When Mn$_{3}$FeB$_{4}$ (Imm2, No. 44) is calculated with DFT-PBE, the density is 6.64 g/cm³, the E$_{hull}$ (compound itself excluded from the hull) is 9 meV per atom, the E$_{coh}$ is 5.66 eV atom⁻¹ and the Fermi-level density of states is 0.54 per eV per atom.